Calculated properties

- Si/amorphous Ti0.33Si0.67 interface (sample 2) with P in place of Si at site 4 of layer 2 (neighboring atoms: 1 Ti and 4 Si): r2SCAN (VASP, relaxed) segregation energy E_seg from the bulk -0.46 eV, ΔΦ_Bn -0.129 eV, volume change on adding the dopant -5.66 Å³
- oxygen on V(110), after 100 L of O2 at 250 K: the mean of r2SCAN and BEEF-vdW (remark: a bulk oxide is more stable) differential O adsorption energy at the final coverage -2.47 eV, average E_ads of O -4.30 eV
- a Σ27(115) grain boundary in Rh with S for its roomy atom: r²SCAN mean segregation energy ΔE_seg per point defect -0.82 eV, grain boundary excess energy 0.71 J m⁻², excess volume ΔV/A 1.22 Å
- O-covered Ta–Ir–Ta(110) surface under a strain of -2%: RPA (VASP) differential E_ad of O (θ from 1/2 to 1 ML) -4.20 eV
- Ru(10-14) GB with C_i at site 1: r2SCAN (VASP, on a learned potential's structure, cutoff ev: 450, mesh ang: 32, semicore: True) mean segregation energy ΔE_seg per point defect -1.63 eV, grain boundary excess energy 0.92 J m⁻²
- insertion reaction of GaCl with the H3CH2Si–OH σ bond: CCSD(T) (PySCF, jul-cc-pV(D+d)Z) BE of the complex 32.94 kJ mol⁻¹
- Si/amorphous Mo0.33Si0.67 interface (sample 1) with Se in place of Si at site 2 of layer 1 (neighboring atoms: 2 Mo and 3 Si): HSE06 + SOC segregation energy E_seg from the bulk -2.07 eV, ΔΦ_Bn 0.140 eV
- a Σ5(210) grain boundary in Mo with S for its tight atom: PET-MAD (a learned potential, grain ang: 10.5, relaxed ang: 7.5) mean segregation energy ΔE_seg per point defect -2.04 eV, grain boundary excess energy 0.48 J m⁻², excess volume ΔV/A 0.874 Å